Simulation summary

| compound | space group | case | functional | remark | result |
|---|---|---|---|---|---|
| TaNbC<sub>2</sub> | R-3m | uniaxial strain ε = +1% along [11-20] | PBEsol | - | density of states N(E) averaged over approximately E<sub>F</sub> ± 0.2 eV 0.340 states/eV per atom; mean magnitude of the group velocity on the Fermi surface 7.571 10⁵ m/s; elastic strain energy 1.686 meV per atom; uniaxial tensile stress (negative in compression) 5.030 GPa |
| PtSSe | C2/m | -1.5% [001] uniaxial strain, lateral dimensions fixed | optB88-vdW | doubtful | density of states N(E) averaged over approximately E<sub>F</sub> ± 0.2 eV 0.123 states/eV per atom |
| TiAl | P-6m2 | - | LDA | - | density of states N(E) averaged over approximately E<sub>F</sub> ± 0.2 eV 1.226 states/eV per atom; mean magnitude of the group velocity on the Fermi surface 2.981 10⁵ m/s |
| AgFeO<sub>2</sub> | R-3m | - | LAK | - | density of states N(E) averaged over approximately E<sub>F</sub> ± 0.2 eV 0.784 states/eV per atom; mean magnitude of the group velocity on the Fermi surface 1.929 10⁵ m/s; degree of spin polarisation around E<sub>F</sub> 1.93 %; largest on-site spin moment 2.280 Bohr magnetons |
| BaSrNbPbO<sub>6</sub> | Pmmm | - | PBEsol | - | density of states N(E) averaged over approximately E<sub>F</sub> ± 0.2 eV 0.060 states/eV per atom |
| TaSn<sub>2</sub>S<sub>3</sub>Se<sub>3</sub> | P3m1 | - | r2SCAN | - | density of states N(E) averaged over approximately E<sub>F</sub> ± 0.2 eV 0.235 states/eV per atom |
| NbReB | Fmmm | - | LDA | - | density of states N(E) averaged over approximately E<sub>F</sub> ± 0.2 eV 0.675 states/eV per atom |
| Gd3AlC | Pm-3m | +1% biaxial strain in the (001) plane | revPBE | - | density of states N(E) averaged over approximately E<sub>F</sub> ± 0.2 eV 0.512 states/eV per atom; degree of spin polarisation around E<sub>F</sub> -27.45 %; largest on-site spin moment 7.211 Bohr magnetons |
| BaAl<sub>2</sub>SnO<sub>6</sub> | P4/mmm | - | PBEsol | - | density of states N(E) averaged over approximately E<sub>F</sub> ± 0.2 eV 0.249 states/eV per atom |
| nisbite (NiSb<sub>2</sub>) | - | +0.8% (010) biaxial strain | r2SCAN+rVV10 | - | density of states N(E) averaged over approximately E<sub>F</sub> ± 0.2 eV 0.389 states/eV per atom |
| HfZrN2 | P-3m1 | on the lattice of HfMoN2 | AM05 | - | density of states N(E) averaged over approximately E<sub>F</sub> ± 0.2 eV 0.437 states/eV per atom; mean magnitude of the group velocity on the Fermi surface 4.634 10⁵ m/s |
| Fe<sub>4</sub>SbAs | P4mm | -3.6% (110) biaxial strain, out-of-plane dimension fixed | PBEsol | - | density of states N(E) averaged over approximately E<sub>F</sub> ± 0.2 eV 0.958 states/eV per atom; degree of spin polarisation around E<sub>F</sub> -48.12 %; largest on-site spin moment 2.279 Bohr magnetons; elastic strain energy 46.03 meV per atom; average in-plane normal stress (+ tensile, − compressive) -16.49 GPa |
| CdSnSbBi | R3m | - | PBEsol | - | density of states N(E) averaged over approximately E<sub>F</sub> ± 0.2 eV 0.200 states/eV per atom; mean magnitude of the group velocity on the Fermi surface 4.699 10⁵ m/s |
| AlSn<sub>2</sub>N | P6<sub>3</sub>/mmc | - | PBE | doubtful: the k-mesh, or the interpolation on it, may be too coarse | density of states N(E) averaged over approximately E<sub>F</sub> ± 0.2 eV 0.422 states/eV per atom |
| Co<sub>3</sub>Ag<sub>3</sub>Sn<sub>2</sub> | R-3m | - | LDA | - | density of states N(E) averaged over approximately E<sub>F</sub> ± 0.2 eV 1.261 states/eV per atom; degree of spin polarisation around E<sub>F</sub> -65.38 %; largest on-site spin moment 1.371 Bohr magnetons |
| Hf<sub>2</sub>Au | I4/mmm | uniaxial strain ε = -0.75% along [100] | revTPSS | - | density of states N(E) averaged over approximately E<sub>F</sub> ± 0.2 eV 0.350 states/eV per atom; mean magnitude of the group velocity on the Fermi surface 5.070 10⁵ m/s; elastic strain energy 0.497 meV per atom; uniaxial tensile stress (negative in compression) -1.119 GPa |
| ReSSe | P6<sub>3</sub>mc | under 1 GPa pressure | LDA | doubtful: the k-mesh, or the interpolation on it, may be too coarse | density of states N(E) averaged over approximately E<sub>F</sub> ± 0.2 eV 0.705 states/eV per atom |
| HfZrTi<sub>2</sub>N<sub>4</sub> | Pmmm | -0.8% (010) biaxial strain | PW91 | - | density of states N(E) averaged over approximately E<sub>F</sub> ± 0.2 eV 0.409 states/eV per atom |
| SnCuO<sub>2</sub> | - | 2D slab | revPBE+D3(BJ) | doubtful | density of states N(E) averaged over approximately E<sub>F</sub> ± 0.2 eV 0.252 states/eV per atom |
| In<sub>2</sub>CO | P4/mmm | - | PBE | doubtful | density of states N(E) averaged over approximately E<sub>F</sub> ± 0.2 eV 0.158 states/eV per atom |
| PtSn4-type IrSn<sub>4</sub> | - | - | revPBE | - | density of states N(E) averaged over approximately E<sub>F</sub> ± 0.2 eV 0.399 states/eV per atom |
| AgCu<sub>2</sub>Ga | P4/mmm | +1% (001) biaxial strain | r2SCAN+D4 | - | density of states N(E) averaged over approximately E<sub>F</sub> ± 0.2 eV 0.254 states/eV per atom; mean magnitude of the group velocity on the Fermi surface 11.05 10⁵ m/s |
| YNb<sub>3</sub>C<sub>3</sub> | P-6m2 | - | WC | - | density of states N(E) averaged over approximately E<sub>F</sub> ± 0.2 eV 0.758 states/eV per atom |
| Nb3CN2 | Amm2 | - | PBEsol | - | density of states N(E) averaged over approximately E<sub>F</sub> ± 0.2 eV 0.260 states/eV per atom |